## Mo₅WIr₄Ni₂ (Cm)
MACE-MPA-0 (machine-learned potential) results
formation energy per atom: -0.07 eV per atom

## Co₄NiVS₈ (R3m), neutral vanadium-on-Co antisite (4-fold site), 28-atom cell
PBEsol+DMFT results
largest paramagnetic-state d-shell local moment at long times: 1.948 μ_B
largest instantaneous d-shell moment m_inst: 2.411 μ_B

## (100)-oriented SrRhCoSi₂ surface (I4̄m2), 6.0 Å film
HSE06 results
electron work function: 3.56 eV

## (110)-oriented La₈Ag₂Al surface (C2/m), 14.8 Å film
r2SCAN+SOC results
surface energy per unit area: 0.90 J/m^2

## Sr₃Sn₂O₇ (Cmcm), P_O (site 2 of 4), 1 in 14
DD-RSH-CAM results
remark: doubtful: a hybrid seldom loses a moment, so this one has probably kept a false state from its start
computed largest spacing between adjacent energy levels near the Fermi level: 0.909 eV
computed E_LUMO − E_HOMO: 0.000 eV
M_tot per cell: 0.000 μ_B
largest single-site spin moment (m_max): 0.000 μ_B

## NiCuSn₂ (Pmma)
r2SCAN results
a: 5.018 Å
b-axis lattice constant: 4.030 Å
cell parameter along the c axis: 7.121 Å

## Sr₂MgAg₄Ga₃ (P4̄m2), neutral Mg_Ga (5-fold site), 30-atom cell, from the pure elements
PET-MAD-S 1.6 (machine-learned potential) results
formation energy E_f: 0.61 eV

## (110)-oriented UCo surface (I2₁3), 4.4 Å film
r2SCAN results
remark: doubtful
net magnetization: 0.87 Bohr magnetons per atom

## CsAuS (Cmcm)
PBEsol results
computed lowest direct band-gap energy E_dir: 1.904 eV

## Cu2InAlSe4 (I-42m), Tl substituting for In, 1 in 4
r2SCAN-L results
computed E_LUMO − E_HOMO: 0.000 eV

## Y6SbTe3S2 (C2/m), (010) surface, 6.2 Å film
HSE06 results
computed bandgap: 0.00 eV

## (112̄0)-oriented CoCu₅Al surface (R3m), 5.1 Å film
PBEsol results
surface energy per unit area: 1.78 J/m^2

## Ir₃Co₄Ag (P2/m), Mn_Co (site 1 of 3), 1 in 16
PBEsol results
ΔE_sub: -0.19 eV

## BaAg3Sb2 (P-1), neutral N interstitial, 24-atom cell, from the pure elements
r2SCAN+D3(BJ) results
formation energy E_f: 1.19 eV

## CaZn2AlSi (Imm2)
HSE06 results
D(E) averaged from about 0.2 eV below to about 0.2 eV above E_F: 0.173 states/eV per atom

## wurtzite BeO (P63mc)
DD-RSH-CAM results
threshold energy for strong absorption (10 per micrometer): 11.84 eV
reflectance at 589 nm: 5.122 %
real refractive index (589 nm): 1.585
imaginary refractive index (589 nm): 0.000
real refractive index (193 nm): 1.648
imaginary refractive index (193 nm): 0.000
measured: refractive index = 1.72 (hexagonal, at 589 nm)

## TaW₃N₄ (Pmm2), Mo_W (site 2 of 3), 1 in 12
r2SCAN results
D(E) averaged from about 0.4 eV below to about 0.4 eV above E_F: 0.434 states/eV per atom

## CaBi2O6 (P-31m)
MACE-MPA-0 (machine-learned potential) results
remark: without LO-TO splitting
top zone-centre optical mode: 567 cm-1

## TiNi4Cu (F-43m)
WC results
D(E) averaged from about 0.4 eV below to about 0.4 eV above E_F: 0.744 states/eV per atom

## ScRu6P4 (P-6m2), neutral P vacancy (9-fold site), 33-atom cell, from the pure elements
PBEsol results
formation energy E_f: 5.22 eV

## Ir2Co5 (R-3m)
PBEsol+DMFT results
largest paramagnetic-state d-shell local moment at long times: 0.817 μ_B
largest instantaneous d-shell moment m_inst: 1.642 μ_B

## (100)-oriented In₆GaSn₂ surface (C2/m), 6.2 Å film
BEEF-vdW results
remark: doubtful
D(E) averaged from about 0.2 eV below to about 0.2 eV above E_F: 0.412 states/eV per atom

## Pb2CoTeO6 (C2/m), Ga substituting for Co, 1 in 4
PBEsol results
M_tot per cell: 8.075 μ_B
largest single-site spin moment (m_max): 2.374 μ_B

## Cu3AsSe4 (Pmn21), (010) surface, 13.4 Å film
HSE06 results
remark: doubtful: it includes the strain energy of another functional's geometry
surface energy per unit area: 0.44 J/m^2